GFN1-xTB (tight binding) predicts that B3 aluminum monophosphide ((110) biaxial strain, ε = -1.2%) has a volume of 21.2 Å³/atom.

PW91 gives LiMg2Ag in Fm-3m (-0.75% uniaxial strain along [111]) a volume of 18.5 Å³/atom.

PBEsol gives TiVO4 in Cmmm (+0.8% biaxial strain in the (100) plane) a volume of 10.2 Å³/atom.

PBE+D4 gives Na4SrSe2F2 in P4/mmm a volume of 27.9 Å³/atom.

PET-OMat-S (machine-learned potential) predicts that GeSb2S4 in I-4m2 has a volume of 23.5 Å³/atom.

Tersoff (force field) predicts that ordered Ge0.375Si0.625 in P3m1 has a volume of 21.0 Å³/atom.

MACE-MPA-0 (machine-learned potential) gives TiWAl2Ni2 in Imm2 a volume of 13.3 Å³/atom.

PBE predicts that Tb2PrCo2Ge3 in Cmcm has a volume of 19.9 Å³/atom.

PBEsol predicts that RuIr in P-6m2 ((0001) biaxial strain, ε = -3.6%) has a volume of 13.0 Å³/atom.

PBEsol gives YbC6 in P6_3/mmc ((0001) biaxial strain, ε = -0.75%) a volume of 10.0 Å³/atom.

PBE predicts that Sr2SnHfO6 in P4/mmm has a volume of 14.0 Å³/atom.

PBEsol gives ordered Sn0.5Si0.5O2 in P2 ((010) biaxial strain, ε = +0.8%) a volume of 14.1 Å³/atom.